r²SCAN + spin-orbit coupling gives holes in Sr2CaMoO6 in Pmmn a S at carrier concentration 1e+18 cm⁻³ and T = 900 K of 806 uV/K, a S at carrier concentration 1e+19 cm⁻³ and T = 900 K of 608 uV/K, a S at carrier concentration 1e+20 cm⁻³ and T = 900 K of 410 uV/K and a S at carrier concentration 1e+21 cm⁻³ and T = 900 K of 220 uV/K. r2SCAN meta-GGA gives InGa3N4 in Cm a maximum thickness-shear-mode (TSM) coupling coefficient k² of 3.8 %, a maximum effective transverse piezoelectric coefficient e31,f of 0.71 C m⁻² and a maximum thin-film energy harvesting figure of merit of 4.9 GPa. r²SCAN and r²SCAN+rVV10 predicts that Ba2Sr3CaTe6 in C2/m has a largest ωLO among the polar modes of 175 1/cm. r2SCAN meta-GGA predicts that MgZnRhO4 in Imma (remark: has imaginary modes; may be too low, without LO-TO splitting) has a frequency of the highest phonon mode of 681 1/cm. r2SCAN meta-GGA gives LiMgVO4 in Cmcm a frequency of the highest phonon mode of 985 1/cm, a highest long-wavelength LO phonon frequency ωLO of 985 1/cm, a ⟨ωph⟩ of 415 1/cm, a θD (from mean phonon frequency) of 796 K, a maximum phonon gap of 173 1/cm and a zero-point energy of 77.2 meV atom⁻¹. r2SCAN meta-GGA gives defect chalcopyrite zinc gallium selenide in I-4 (for T = 600 K) a frequency ω at which the normalized cumulative κL reaches 50% of 40 1/cm and a frequency ω at which the normalized cumulative κL reaches 90% of 74 1/cm. r2SCAN meta-GGA gives CaP2S6 in C2/c (for T = 300 K) a κL along a of 0.87 W m-1 K-1, a lattice thermal conductivity along the b axis of 0.84 W m-1 K-1 and a κL along c of 1.7 W m-1 K-1. r2SCAN meta-GGA predicts that SrCu3O4 in Cmmm (for T = 300 K) has a lattice thermal conductivity of 6.7 W m-1 K-1, a phonon thermal conductivity of the isotopically pure crystal of 6.8 W m-1 K-1, a polycrystalline lattice thermal conductivity (100 nm grain size) of 5.0 W m-1 K-1, a thermal diffusivity of the lattice of 2.6 mm²/s, a CV per unit volume of 2.58 MJ/(m³ K) and an anharmonic linewidth/frequency (heat-capacity-weighted, %) of 2.7.